First-principles data

Ge2 O6 Ti1 (C222, no. 21)
functional: DFT-PBE
remark: doubtful
electron band mass: 1.82 m_e

Ge1 O16 Pb1 Si4 Sn2 (Cm, no. 8)
functional: DFT-PBEsol
electron band mass: 0.31 m_e

In4 S1 Se1 Te2 (Cm, no. 8)
functional: r2SCAN+D3(BJ)
electron band mass: 0.10 m_e

2H-GaS, 2D slab, 1 layer
functional: PBE+D3(BJ)
remark: doubtful
electron band mass: 0.54 m_e